[ωB97M-V/SMD//B3LYP-D4 with no outer waters] aqueous [VO2(OH)2]⁻ ion, singlet, tetrahedral structure: lowest Wiberg bond order from V to oxo = 1.68, highest Wiberg bond order from V to oxo = 1.69, Wiberg bond order from V to hydroxide = 0.76